the zirconium molybdenum nitride ZrMoN₂ (P6̄m2, #187) ((101̄0) in-plane biaxial strain of +1%) was studied in SevenNet-0 (machine-learned potential), where its E_strained − E_unstrained equals 2.596 meV per atom and its mean biaxial stress (tension positive) equals 3.900 GPa.
NbS₂Cl₂ (C2/m, #12) (-2.4% uniaxial deformation along [100]) was studied in DFT (LDA), where its E_strained − E_unstrained equals 2.696 meV per atom and its uniaxial tensile stress (negative in compression) equals -1.887 GPa.